First-principles data

Ge1 Ni3 Te4 (I-42m, no. 121) was studied in PET-OMat-S (machine-learned potential), where its wavenumber of the lowest-lying optical phonon at the Brillouin zone centre (negative if imaginary) equals 52.25 cm⁻¹.